Free holes in α-thorium tetrachloride was studied in r2SCAN+SOC, where its 900 K Seebeck coefficient when doped to 1e+18 carriers per cubic centimeter equals 699 μV/K, its 900 K Seebeck coefficient when doped to 1e+19 carriers per cubic centimeter equals 501 μV/K, its 900 K Seebeck coefficient when doped to 1e+20 carriers per cubic centimeter equals 309 μV/K and its 900 K Seebeck coefficient when doped to 1e+21 carriers per cubic centimeter equals 150 μV/K. Within HSE06+SOC, free holes in SrP3 (space group C2/m, no. 12) is found to have a 900 K Seebeck coefficient when doped to 1e+18 carriers per cubic centimeter of 485 μV/K, a 900 K Seebeck coefficient when doped to 1e+19 carriers per cubic centimeter of 468 μV/K, a 900 K Seebeck coefficient when doped to 1e+20 carriers per cubic centimeter of 272 μV/K and a 900 K Seebeck coefficient when doped to 1e+21 carriers per cubic centimeter of 75 μV/K. Free holes in Ba3Nb2O2(PO4)4 (space group P-1, no. 2) was studied in HSE06+SOC, where its 900 K Seebeck coefficient when doped to 1e+18 carriers per cubic centimeter equals 751 μV/K, its 900 K Seebeck coefficient when doped to 1e+19 carriers per cubic centimeter equals 552 μV/K, its 900 K Seebeck coefficient when doped to 1e+20 carriers per cubic centimeter equals 354 μV/K and its 900 K Seebeck coefficient when doped to 1e+21 carriers per cubic centimeter equals 159 μV/K. Free holes in Hf3O3N2 (space group Cmc21, no. 36) was studied in r2SCAN+SOC, where its 900 K Seebeck coefficient when doped to 1e+18 carriers per cubic centimeter equals 806 μV/K, its 900 K Seebeck coefficient when doped to 1e+19 carriers per cubic centimeter equals 608 μV/K, its 900 K Seebeck coefficient when doped to 1e+20 carriers per cubic centimeter equals 409 μV/K and its 900 K Seebeck coefficient when doped to 1e+21 carriers per cubic centimeter equals 211 μV/K. Free holes in PbZrF6 (lead hexafluorozirconate) (space group Cmme, no. 67) was studied in HSE06+SOC, where its 900 K Seebeck coefficient when doped to 1e+18 carriers per cubic centimeter equals 746 μV/K, its 900 K Seebeck coefficient when doped to 1e+19 carriers per cubic centimeter equals 548 μV/K, its 900 K Seebeck coefficient when doped to 1e+20 carriers per cubic centimeter equals 351 μV/K and its 900 K Seebeck coefficient when doped to 1e+21 carriers per cubic centimeter equals 163 μV/K. Free carriers (electrons) in LiBa2B5O10 (space group P21/m, no. 11) was studied in HSE06+SOC, where its 900 K Seebeck coefficient when doped to 1e+18 carriers per cubic centimeter equals -626 μV/K, its 900 K Seebeck coefficient when doped to 1e+19 carriers per cubic centimeter equals -428 μV/K, its 900 K Seebeck coefficient when doped to 1e+20 carriers per cubic centimeter equals -240 μV/K and its 900 K Seebeck coefficient when doped to 1e+21 carriers per cubic centimeter equals -97 μV/K. Holes in SrO2 (space group I4/mmm) was studied in r2SCAN+SOC, where its 900 K Seebeck coefficient when doped to 1e+18 carriers per cubic centimeter equals 875 μV/K, its 900 K Seebeck coefficient when doped to 1e+19 carriers per cubic centimeter equals 677 μV/K, its 900 K Seebeck coefficient when doped to 1e+20 carriers per cubic centimeter equals 479 μV/K and its 900 K Seebeck coefficient when doped to 1e+21 carriers per cubic centimeter equals 286 μV/K. Within r2SCAN+SOC, holes in SrNb4O11 (space group P6322) is found to have a 900 K Seebeck coefficient when doped to 1e+18 carriers per cubic centimeter of 819 μV/K, a 900 K Seebeck coefficient when doped to 1e+19 carriers per cubic centimeter of 621 μV/K, a 900 K Seebeck coefficient when doped to 1e+20 carriers per cubic centimeter of 423 μV/K and a 900 K Seebeck coefficient when doped to 1e+21 carriers per cubic centimeter of 226 μV/K. Within HSE06+SOC, free holes in behoite (beryllium hydroxide) is found to have a 900 K Seebeck coefficient when doped to 1e+18 carriers per cubic centimeter of 893 μV/K, a 900 K Seebeck coefficient when doped to 1e+19 carriers per cubic centimeter of 694 μV/K, a 900 K Seebeck coefficient when doped to 1e+20 carriers per cubic centimeter of 497 μV/K and a 900 K Seebeck coefficient when doped to 1e+21 carriers per cubic centimeter of 303 μV/K. Free holes in MoTe2 (molybdenum ditelluride) (space group P-6m2, no. 187) was studied in r2SCAN+SOC (remark: The undoped crystal's own electrons and holes change the coefficient by 10 μV/K or more up to 10¹⁹ per cm³ at 900 K, and the second set's often at heavier doping and lower temperature too. Those values hang on the gap, and on giving electrons and holes the same relaxation time. r2SCAN usually makes a gap too narrow. HSE06 gives these bands a gap of 1.17 eV), where its 900 K Seebeck coefficient when doped to 1e+19 carriers per cubic centimeter equals 502 μV/K, its 900 K Seebeck coefficient when doped to 1e+20 carriers per cubic centimeter equals 355 μV/K and its 900 K Seebeck coefficient when doped to 1e+21 carriers per cubic centimeter equals 177 μV/K. Within r2SCAN+SOC, free holes in Mg2Ir5B2As (space group P4/mbm, no. 127) (remark: The undoped crystal's own electrons and holes change the coefficient by 10 μV/K or more up to 10²¹ per cm³ at 300 K, up to 10²¹ at 600 K and up to 10²¹ at 900 K, and the second set's often at heavier doping and lower temperature too. Those values, of which some even have their sign reversed, hang on the overlap, and on giving electrons and holes the same relaxation time. r2SCAN can close a real gap) is found to have a 900 K Seebeck coefficient when doped to 1e+18 carriers per cubic centimeter of -6 μV/K, a 900 K Seebeck coefficient when doped to 1e+19 carriers per cubic centimeter of -6 μV/K, a 900 K Seebeck coefficient when doped to 1e+20 carriers per cubic centimeter of -6 μV/K and a 900 K Seebeck coefficient when doped to 1e+21 carriers per cubic centimeter of -8 μV/K. Free carriers (electrons) in Ga3PTe3 (space group Cm, no. 8) was studied in HSE06+SOC, where its 900 K Seebeck coefficient when doped to 1e+18 carriers per cubic centimeter equals -186 μV/K, its 900 K Seebeck coefficient when doped to 1e+19 carriers per cubic centimeter equals -302 μV/K, its 900 K Seebeck coefficient when doped to 1e+20 carriers per cubic centimeter equals -196 μV/K and its 900 K Seebeck coefficient when doped to 1e+21 carriers per cubic centimeter equals -78 μV/K. Electrons in Ca2CrN3 (space group P-1) was studied in HSE06+SOC, where its 900 K Seebeck coefficient when doped to 1e+18 carriers per cubic centimeter equals -749 μV/K, its 900 K Seebeck coefficient when doped to 1e+19 carriers per cubic centimeter equals -551 μV/K, its 900 K Seebeck coefficient when doped to 1e+20 carriers per cubic centimeter equals -354 μV/K and its 900 K Seebeck coefficient when doped to 1e+21 carriers per cubic centimeter equals -169 μV/K. Electrons in pyrite-type PtSb2 (space group Pa-3) was studied in HSE06+SOC, where its 900 K Seebeck coefficient when doped to 1e+18 carriers per cubic centimeter equals 79 μV/K, its 900 K Seebeck coefficient when doped to 1e+19 carriers per cubic centimeter equals 62 μV/K, its 900 K Seebeck coefficient when doped to 1e+20 carriers per cubic centimeter equals -89 μV/K and its 900 K Seebeck coefficient when doped to 1e+21 carriers per cubic centimeter equals -106 μV/K. Holes in BaSrCaWO6 (space group P-1) was studied in r2SCAN+SOC (remark: The holes are so heavy that they may hop rather than move in bands, which the calculation assumes), where its 900 K Seebeck coefficient when doped to 1e+18 carriers per cubic centimeter equals 899 μV/K, its 900 K Seebeck coefficient when doped to 1e+19 carriers per cubic centimeter equals 701 μV/K, its 900 K Seebeck coefficient when doped to 1e+20 carriers per cubic centimeter equals 502 μV/K and its 900 K Seebeck coefficient when doped to 1e+21 carriers per cubic centimeter equals 304 μV/K. Electrons in InPO4·H2O (space group P-1) was studied in r2SCAN+SOC, where its 900 K Seebeck coefficient when doped to 1e+18 carriers per cubic centimeter equals -539 μV/K, its 900 K Seebeck coefficient when doped to 1e+19 carriers per cubic centimeter equals -342 μV/K and its 900 K Seebeck coefficient when doped to 1e+20 carriers per cubic centimeter equals -160 μV/K. Free holes in CdSiAsP (space group Cc, no. 9) was studied in HSE06+SOC, where its 900 K Seebeck coefficient when doped to 1e+18 carriers per cubic centimeter equals 668 μV/K, its 900 K Seebeck coefficient when doped to 1e+19 carriers per cubic centimeter equals 472 μV/K, its 900 K Seebeck coefficient when doped to 1e+20 carriers per cubic centimeter equals 291 μV/K and its 900 K Seebeck coefficient when doped to 1e+21 carriers per cubic centimeter equals 145 μV/K. Free holes in CaLaGaO4 (space group Pnma, no. 62) was studied in r2SCAN+SOC (remark: The holes are so heavy that they may hop rather than move in bands, which the calculation assumes), where its 900 K Seebeck coefficient when doped to 1e+18 carriers per cubic centimeter equals 836 μV/K, its 900 K Seebeck coefficient when doped to 1e+19 carriers per cubic centimeter equals 637 μV/K, its 900 K Seebeck coefficient when doped to 1e+20 carriers per cubic centimeter equals 439 μV/K and its 900 K Seebeck coefficient when doped to 1e+21 carriers per cubic centimeter equals 241 μV/K. Free holes in NH4CsF2 (space group Pnma, no. 62) was studied in HSE06+SOC (remark: The holes are so heavy that they may hop rather than move in bands, which the calculation assumes), where its 900 K Seebeck coefficient when doped to 1e+18 carriers per cubic centimeter equals 879 μV/K, its 900 K Seebeck coefficient when doped to 1e+19 carriers per cubic centimeter equals 680 μV/K, its 900 K Seebeck coefficient when doped to 1e+20 carriers per cubic centimeter equals 482 μV/K and its 900 K Seebeck coefficient when doped to 1e+21 carriers per cubic centimeter equals 286 μV/K. Electrons in LaSb5O12 (space group R-3m) was studied in HSE06+SOC, where its 900 K Seebeck coefficient when doped to 1e+18 carriers per cubic centimeter equals -758 μV/K, its 900 K Seebeck coefficient when doped to 1e+19 carriers per cubic centimeter equals -559 μV/K, its 900 K Seebeck coefficient when doped to 1e+20 carriers per cubic centimeter equals -361 μV/K and its 900 K Seebeck coefficient when doped to 1e+21 carriers per cubic centimeter equals -160 μV/K. Free holes in Y4Al4O11 (space group P1, no. 1) was studied in r2SCAN+SOC, where its 900 K Seebeck coefficient when doped to 1e+18 carriers per cubic centimeter equals 675 μV/K, its 900 K Seebeck coefficient when doped to 1e+19 carriers per cubic centimeter equals 477 μV/K, its 900 K Seebeck coefficient when doped to 1e+20 carriers per cubic centimeter equals 279 μV/K and its 900 K Seebeck coefficient when doped to 1e+21 carriers per cubic centimeter equals 92 μV/K. Free holes in Dy2NiAs2 (space group P63/mmc, no. 194) was studied in hybrid DFT (HSE06), where its 900 K Seebeck coefficient when doped to 1e+18 carriers per cubic centimeter equals -25 μV/K, its 900 K Seebeck coefficient when doped to 1e+19 carriers per cubic centimeter equals -25 μV/K, its 900 K Seebeck coefficient when doped to 1e+20 carriers per cubic centimeter equals -23 μV/K and its 900 K Seebeck coefficient when doped to 1e+21 carriers per cubic centimeter equals 1 μV/K. Within HSE06+SOC, free carriers (electrons) in Na3AlP2 (space group Ibam, no. 72) is found to have a 900 K Seebeck coefficient when doped to 1e+18 carriers per cubic centimeter of -633 μV/K, a 900 K Seebeck coefficient when doped to 1e+19 carriers per cubic centimeter of -435 μV/K, a 900 K Seebeck coefficient when doped to 1e+20 carriers per cubic centimeter of -245 μV/K and a 900 K Seebeck coefficient when doped to 1e+21 carriers per cubic centimeter of -94 μV/K. Free carriers (electrons) in ZrBr (zirconium monobromide) (space group R-3m, no. 166) was studied in r2SCAN+SOC (remark: The undoped crystal's own electrons and holes change the coefficient by 10 μV/K or more up to 10²¹ per cm³ at 300 K, up to 10²¹ at 600 K and up to 10²¹ at 900 K, and the second set's often at heavier doping and lower temperature too. Those values, of which some even have their sign reversed, hang on the gap, and on giving electrons and holes the same relaxation time. r2SCAN usually makes a gap too narrow. HSE06 gives these bands a gap of 0.14 eV), where its 900 K Seebeck coefficient when doped to 1e+18 carriers per cubic centimeter equals -20 μV/K, its 900 K Seebeck coefficient when doped to 1e+19 carriers per cubic centimeter equals -22 μV/K, its 900 K Seebeck coefficient when doped to 1e+20 carriers per cubic centimeter equals -37 μV/K and its 900 K Seebeck coefficient when doped to 1e+21 carriers per cubic centimeter equals -130 μV/K. Electrons in Ga3AsTeSe2 (space group Cm) was studied in r2SCAN+SOC (remark: The undoped crystal's own electrons and holes change the coefficient by 10 μV/K or more up to 10¹⁸ per cm³ at 600 K and up to 10¹⁸ at 900 K, and the second set's often at heavier doping and lower temperature too. Those values hang on the gap, and on giving electrons and holes the same relaxation time. r2SCAN usually makes a gap too narrow. HSE06 gives these bands a gap of 0.85 eV), where its 900 K Seebeck coefficient when doped to 1e+18 carriers per cubic centimeter equals -206 μV/K, its 900 K Seebeck coefficient when doped to 1e+19 carriers per cubic centimeter equals -209 μV/K and its 900 K Seebeck coefficient when doped to 1e+20 carriers per cubic centimeter equals -116 μV/K. Within r2SCAN+SOC, free carriers (electrons) in sulvanite-type copper vanadium telluride (remark: The undoped crystal's own electrons and holes change the coefficient by 10 μV/K or more up to 10¹⁹ per cm³ at 600 K and up to 10²⁰ at 900 K, and the second set's often at heavier doping and lower temperature too. Those values, of which some even have their sign reversed, hang on the gap, and on giving electrons and holes the same relaxation time. r2SCAN usually makes a gap too narrow. HSE06 gives these bands a gap of 1.00 eV) is found to have a 900 K Seebeck coefficient when doped to 1e+18 carriers per cubic centimeter of 266 μV/K, a 900 K Seebeck coefficient when doped to 1e+19 carriers per cubic centimeter of 83 μV/K, a 900 K Seebeck coefficient when doped to 1e+20 carriers per cubic centimeter of -419 μV/K and a 900 K Seebeck coefficient when doped to 1e+21 carriers per cubic centimeter of -261 μV/K. Within HSE06+SOC, free carriers (electrons) in AgTiVO5 (space group C2/c, no. 15) is found to have a 900 K Seebeck coefficient when doped to 1e+18 carriers per cubic centimeter of -702 μV/K, a 900 K Seebeck coefficient when doped to 1e+19 carriers per cubic centimeter of -504 μV/K, a 900 K Seebeck coefficient when doped to 1e+20 carriers per cubic centimeter of -309 μV/K and a 900 K Seebeck coefficient when doped to 1e+21 carriers per cubic centimeter of -135 μV/K. Within HSE06+SOC, free holes in MgZn2P2 (space group P-3m1, no. 164) is found to have a 900 K Seebeck coefficient when doped to 1e+18 carriers per cubic centimeter of 672 μV/K, a 900 K Seebeck coefficient when doped to 1e+19 carriers per cubic centimeter of 489 μV/K, a 900 K Seebeck coefficient when doped to 1e+20 carriers per cubic centimeter of 293 μV/K and a 900 K Seebeck coefficient when doped to 1e+21 carriers per cubic centimeter of 116 μV/K. Electrons in wurtzite InN (space group P63mc) was studied in r2SCAN+SOC (remark: The undoped crystal's own electrons and holes change the coefficient by 10 μV/K or more up to 10¹⁸ per cm³ at 600 K and up to 10¹⁹ at 900 K, and the second set's often at heavier doping and lower temperature too. Those values hang on the gap, and on giving electrons and holes the same relaxation time. r2SCAN usually makes a gap too narrow. HSE06 gives these bands a gap of 0.68 eV), where its 900 K Seebeck coefficient when doped to 1e+18 carriers per cubic centimeter equals -85 μV/K and its 900 K Seebeck coefficient when doped to 1e+19 carriers per cubic centimeter equals -92 μV/K. Free holes in NbAs (niobium arsenide) (space group I41md, no. 109) was studied in HSE06+SOC, where its 900 K Seebeck coefficient when doped to 1e+18 carriers per cubic centimeter equals -4 μV/K, its 900 K Seebeck coefficient when doped to 1e+19 carriers per cubic centimeter equals -1 μV/K, its 900 K Seebeck coefficient when doped to 1e+20 carriers per cubic centimeter equals 22 μV/K and its 900 K Seebeck coefficient when doped to 1e+21 carriers per cubic centimeter equals 70 μV/K. Holes in RbAu(SO4)2 (space group P-1) was studied in r2SCAN+SOC, where its 900 K Seebeck coefficient when doped to 1e+18 carriers per cubic centimeter equals 775 μV/K, its 900 K Seebeck coefficient when doped to 1e+19 carriers per cubic centimeter equals 577 μV/K, its 900 K Seebeck coefficient when doped to 1e+20 carriers per cubic centimeter equals 378 μV/K and its 900 K Seebeck coefficient when doped to 1e+21 carriers per cubic centimeter equals 179 μV/K. Within r2SCAN+SOC, free holes in InAlO3 (space group Pnma, no. 62) is found to have a 900 K Seebeck coefficient when doped to 1e+18 carriers per cubic centimeter of 881 μV/K, a 900 K Seebeck coefficient when doped to 1e+19 carriers per cubic centimeter of 683 μV/K, a 900 K Seebeck coefficient when doped to 1e+20 carriers per cubic centimeter of 485 μV/K and a 900 K Seebeck coefficient when doped to 1e+21 carriers per cubic centimeter of 288 μV/K.